Task: estimate the TASK result for an H interstitial defect near the SiO2–GaN(1-100) interface (d = 2.1 Å from interface 1 into a-SiO2, bonding: 1 O (q = +1), 1 Ga (q = -1)) (remark: one site in one model; a metastable level in HSE06; the H stays a proton, with its electrons on the stack's own atoms; the same calculation in HSE06 missed its lab check).
Answer: thermodynamic charge transition level ε(+1/0) referenced to the GaN valence band maximum 3.06 eV

Task: estimate the HISS result for nitrogen vacancy near the interface of (1-100)-oriented GaN with Si3N4 (depth 4.4 Å in GaN from interface 2, 4 Ga nearest neighbours) (remark: one site in one model; the same calculation in HSE06 missed its lab check).
Answer: thermodynamic charge transition level ε(+1/0) referenced to the GaN valence band maximum 3.51 eV and thermodynamic charge transition level ε(0/-1) referenced to the GaN valence band maximum 3.59 eV